Within B3LYP-D4/C-PCM, the aqueous cleavage of the Si-H bond of Si(OSiH3)(SiH3)(OH)-H (a cluster model of silicon with oxygen) by OH⁻ (3 additional explicit water molecules, 1 M etchant, associative mechanism) (remark: this method missed its lab check) is found to have a Gibbs free energy rise ΔG (25 °C, between the two barrier-defining points of ωB97M-V) of 44.9 kJ/mol.

Within DD-r²SCAN, a boron-for-silicon substitution complexed with a silicon monovacancy in 4H-silicon carbide (P63mc) (both defect sites at hexagonal (h) Si positions, net magnetization 1 μB in charge state 0 and 0 μB in charge state -1) (remark: the same atoms are lower as another defect; may be a broken-symmetry spin state; the spin is unsure; such values missed their lab check) is found to have a structural relaxation energy of the q = 0 state from the atomic positions of the q = -1 state of 0.45 eV, a Huang–Rhys factor on the q = 0 potential energy surface, starting from the q = -1 structure of 9.9, an effective vibrational energy ħΩ of the charge 0 state along the 0/-1 configuration coordinate of 39 meV, a structural relaxation energy of the q = -1 state from the atomic positions of the q = 0 state of 0.68 eV, a Huang–Rhys factor on the q = -1 potential energy surface, starting from the q = 0 structure of 11 and an effective vibrational energy ħΩ of the charge -1 state along the 0/-1 configuration coordinate of 59 meV.

An O atom (neighbours Ga at 1.88 Å (which has 4 O), Zn at 1.98 Å (3 O), Zn at 2.04 Å (4 O), In at 2.37 Å (5 O); 3.19 Å from the defect) at an O vacancy (charge +1; the missing O was bonded to 1 In and 2 Zn; nearest metals Zn at 1.9 Å, Zn at 2.0 Å, In at 2.7 Å, Ga at 3.6 Å and Zn at 3.6 Å) in amorphous InGaZnO4 (cooled at 270 K/ps) was studied in LAK on r²SCAN geometries (remark: not checked against measurements; a learned potential made the glass; this form is never the stable one in HSE06), where its contact hyperfine parameter for O-17 equals -50.4 MHz, its principal ¹⁷O HFCC (smallest in magnitude) equals -41.0 MHz, its intermediate-magnitude principal value of the ¹⁷O hyperfine tensor equals -41.4 MHz and its principal value of A(¹⁷O) with the largest magnitude equals -68.9 MHz.

Ge on Si's site next to interstitial H in β-Si3N4 (P63/m) (charge 0, spin 1/2, about Cs symmetry, nucleus: Si with 4 N at 1.71 to 1.74 Å, 2.91 Å from the atom with the most spin, mean of 2 alike) was studied in HSE06 (remark: this charge is never the stable one; the isotropic part lacks core polarization), where its ²⁹Si HFC Axx (principal value of smallest magnitude) equals 3.87 MHz, its ²⁹Si hyperfine parameter A2 (principal values ordered by magnitude) equals 5.07 MHz and its largest-magnitude principal value of the ²⁹Si hyperfine tensor equals 5.48 MHz.